Task: estimate the r2SCAN+rVV10 result for C36H36N2O3Zn in C2.
Answer: electrons per atom (filled shells, N 2p) 3.8, band centre from the valence band top (filled shells, N 2p) -4.38 eV, electrons per atom (filled shells, H 1s) 0.7, band centre from the valence band top (filled shells, H 1s) -5.70 eV, electrons per atom (filled shells, Zn 3d) 9.9 and band centre from the valence band top (filled shells, Zn 3d) -5.09 eV

Task: estimate the r2SCAN result for Zr5GaSn2 in I4/mcm.
Answer: nearest neighbours (Ga–Ga) 2.76 Å, nearest neighbours (Zr–Zr) 2.76 Å, nearest neighbours (Zr–Ga) 2.89 Å and nearest neighbours (Zr–Sn) 2.94 Å

Q: What does r2SCAN give for rhombohedral La<sub>3</sub>Ag<sub>2</sub>In<sub>7</sub> in R-3m?
A: The mean Bader basin volume (La) is 26.2 Å³, the mean Bader basin volume (Ag) is 22.7 Å³ and the mean Bader basin volume (In) is 25.9 Å³.

Task: estimate the r2SCAN+rVV10 result for C10H14B2Cl4N2O4Pt in P-1.
Answer: nearest neighbours (Pt–Cl) 2.31 Å

Q: What does HSE06 give for rhombohedral MgTi<sub>2</sub>(PO<sub>4</sub>)<sub>3</sub> in R-3c?
A: The sizes of the largest moments within atomic spheres (Ti) is 0.36 μB.

Task: estimate the r2SCAN result for triclinic AgMg(CO<sub>3</sub>)<sub>2</sub> in P-1.
Answer: mean spins with what they induce (Ag) 1 μB

Q: What does r2SCAN give for orthorhombic Mg<sub>2</sub>Al in Cmcm?
A: The interband ε2 (3 eV) is 4.9 and the interband ε2 (5 eV) is 0.86.

Q: What does r2SCAN give for tetragonal TaVGe in P4/nmm (remark: elastically unstable)?
A: The elastic constant (C11) is 219 GPa, the elastic constant (C12) is 235 GPa, the elastic constant (C13) is 122 GPa, the elastic constant (C33) is 363 GPa, the elastic constant (C44) is 89.2 GPa and the elastic constant (C66) is 195 GPa.